Simulation summary

Q: What does HSE06 ΔSCF give for an N atom (bonded to 3 Si at 1.71 to 1.79 Å; 3.1 Å from the defect's centre; 3.9 Å into the amorphous Si3N4 from the interface) at an N vacancy (charge +1; 5.8 Å into the amorphous Si3N4 from the interface) in a stack of SiO$_2$ with an underlying Si$_3$N$_4$ layer (remark: atoms' shifts narrowly missed their lab check; one small model of the interface; atoms move off their sites; not converged with the cell's size)?
A: The N 1s core-electron binding energy shift (ΔCEBE), zeroed at the interior average of the amorphous Si$_3$N$_4$ film without the defect is -0.10 eV.

Task: estimate the r²SCAN with HSE06 band edges result for interstitial Zn in zircon-type HfSiO$_4$ (remark: a lower state may be missing; a further charge may be stable).
Answer: maximum stable charge state 2 e and lower limit of the stable charge states -2 e

Q: What does r²SCAN ΔSCF on r²SCAN+rVV10 geometries give for an S atom (in C2H5S; bonded to C, and to 3 Mo of the surface) of reacted EtSH (split into C2H5S (on Mo) and H (on Mo)) on Mo(110)-(2×1) with 0.5 ML of O in threefold hollow sites (adsorption density 0.89 nm⁻²) (remark: not checked against measurements; other products may be lower)?
A: The core-level S 2p3/2 binding-energy shift (relative to S bonded to H and C in gaseous EtSH, after adding the adsorbate-free surface's work function) is -1.86 eV, the initial-state part of the S 2p3/2 shift (relative to S bonded to H and C in gaseous EtSH, after adding the adsorbate-free surface's work function) is 1.78 eV and the final-state (screening) part of the S 2p3/2 shift (relative to S bonded to H and C in gaseous EtSH, after adding the adsorbate-free surface's work function) is -3.64 eV.

Q: What does r2SCAN give for the CsCl-type RuAl Σ17 (530)[001] STGB (remark: not checked against measurements; may depend on the cell's size)?
A: The interfacial work of separation is 3.64 J/m2.

Task: estimate the ωB97X-D3(BJ) result for gaseous AlMe2F⁺ (doublet, cation of: fluorodimethylaluminium).
Answer: Hirshfeld partial charge on aluminum 0.85 e, lowest Hirshfeld charge on a single methyl ligand 0.07 e, highest Hirshfeld charge on any one methyl ligand 0.33 e, Hirshfeld partial charge on fluorine -0.24 e, spin population (Hirshfeld) of the aluminum atom 0.12 and lowest Hirshfeld ligand spin population ρ$_s$(CH3) 0.17

Task: estimate the scalar-relativistic PBE0 result for a free pair of neutral fluorine and titanium atoms (lowest-energy state found, with respect to the isolated atoms) (remark: not checked against measurements).
Answer: E$_{int}$ at R = 0.125 Å 9886.5 eV, E$_{int}$ at R = 0.15 Å 7221.7 eV, E$_{int}$ at R = 0.2 Å 4164.6 eV, E$_{int}$ at R = 0.25 Å 2591.3 eV, E$_{int}$ at R = 0.3 Å 1721.3 eV and E$_{int}$ at R = 0.35 Å 1208.8 eV

Q: What does a mean-field microkinetic model on optB88-vdW//rev-vdW-DF2 (worse than guessing on published processes) give for thermal ALD of NiSi2 on Si-terminated NiSi2(111) from Ni(CH2CHCH2)Cp, then SiH2I2 (doses: 10 Pa for 2 s then 100 Pa for 10 s, with 5 s purges) (remark: this model missed its lab check; growth from the precursor alone may be false; the model has no sink for the precursor's carbon, so any that stays limits growth; no sign that the precursor is stable; some by-products' volatility is assumed)?
A: The maximum deposition temperature within the ALD window, scanned from 50 to 400 °C is 400 °C.

Q: What does transition-state theory on ωB97M-V//PBE0-D3(BJ) give for the gas-phase reaction Y(iBu)3 → YH(iBu)2 + Me2C=CH2 (remark: not checked against measurements; the saddle lies below the separated products)?
A: The log10(k∞/s⁻¹) at 200 °C is 6.3, the log10(k∞/s⁻¹) at 300 °C is 7.6 and the log10(k∞/s⁻¹) at 400 °C is 8.4.